Task: estimate the HSE06+SOC result for the interface of AlAs₁₋ₓSbₓ (x = 0.5625) with InₓGa₁₋ₓAs (x = 0.3125), pseudomorphic on InP(001).
Answer: conduction band offset of In₀.₃₁₂₅Ga₀.₆₈₇₅As with respect to AlAs₀.₄₃₇₅Sb₀.₅₆₂₅ -0.870 eV, valence band offset of AlAs₀.₄₃₇₅Sb₀.₅₆₂₅ with respect to In₀.₃₁₂₅Ga₀.₆₈₇₅As -0.021 eV, calculated energy gap of AlAs₀.₄₃₇₅Sb₀.₅₆₂₅ 1.480 eV and calculated energy gap of In₀.₃₁₂₅Ga₀.₆₈₇₅As 0.589 eV

Task: estimate the r2SCAN+rVV10 result for cubic BaMoO₃(100) grown on tetragonal diiron boride (101).
Answer: W_sep 2.73 J/m², shortest film–substrate distance 1.88 Å and contact potential Vc -0.86 eV

Task: estimate the HSE06+SOC result for the interface of silicon with Si₁₋ₓGeₓ (x = 0.96875), pseudomorphic on Ge(110).
Answer: conduction band offset of Si₀.₀₃₁₂₅Ge₀.₉₆₈₇₅ with respect to Si 0.432 eV, valence band offset of Si with respect to Si₀.₀₃₁₂₅Ge₀.₉₆₈₇₅ -0.553 eV, calculated energy gap of Si 0.845 eV and calculated energy gap of Si₀.₀₃₁₂₅Ge₀.₉₆₈₇₅ 0.724 eV

Task: estimate the a dielectric-dependent hybrid+SOC result for the interface of barium titanate with strontium titanate, pseudomorphic on SrTiO₃(001) (remark: this method failed a lab check: barrier for electrons).
Answer: conduction band offset of SrTiO₃ with respect to BaTiO₃ 0.174 eV

Q: What does r2SCAN with dielectric-dependent hybrid r2SCAN band edges give for the silicon(001)/lutetium oxide interface (remark: a learned potential made the glass; this method failed its lab check)?
A: The valence band offset of Si with respect to Lu₂O₃ is 2.89 eV and the Ec(Lu₂O₃) − Ev(Si) is 2.88 eV.
As measured, the interface of Si with Lu2O3 has a valence band offset of 2.6 eV (Si's edge is the higher, film, internal photoemission).

Task: estimate the r2SCAN+rVV10 result for silver(001) deposited on 4H-structured silicon carbide (11−20).
Answer: metal–substrate distance 2.02 Å

Task: estimate the r2SCAN result for the zirconia/crystalline Ta₃Ni interface (remark: a learned potential made the glass; this method failed its lab check).
Answer: effective workfunction Φ_eff 3.738 eV

Q: What does HSE06 give for tetragonal copper indium diselenide (110)/tetragonal Ga₂AsP(100) [zincblende (110)] (remark: not checked against measurements)?
A: The valence band offset of CuInSe₂ with respect to Ga₂AsP is -0.05 eV and the conduction band offset of CuInSe₂ with respect to Ga₂AsP is -1.08 eV.